DFT results

| crystal | method | remark | vacancy-mediated migration barrier of substitutional Ca on Rh sites, as an Ca–vacancy pair [eV] |
|---|---|---|---|
| lattice diffusion of Ca in Rh | PBEsol | the same calculation in r2SCAN missed its lab check | 1.95 |